crystal & case & functional & remark & result \\
\hline
Si(100)-(2×1), with one Cl on each dimer atom & etch step (*Si)2(*SiCl)SiCl + HCl(g) → (*Si)2SiCl2 + *SiHCl (HCl breaking the Si-Si dimer bond), 1.18 nm² cell & ωB97M-V//r2SCAN+rVV10 with a CCSD(T) cluster correction & not checked against measurements & E_ads before reaction (negative = bound) -0.15 eV; energy of the product relative to the separated reactants -0.10 eV \\
α-quartz SiO2(0001) with 9.7 geminal silanols per nm² & reaction O-H* + SiMe3(NMe2) → O-SiMe3* + HNMe2 (first ligand exchange), 1.44 nm² slab cell & RPBE//r2SCAN+rVV10 & not checked against measurements & E_ads before reaction (negative = bound) 0.06 eV; energy of the separated products relative to the separated reactants -0.40 eV; reaction energy from separated reactants to adsorbed products, before desorption -0.23 eV; energy needed to release the adsorbed product into the gas phase -0.18 eV \\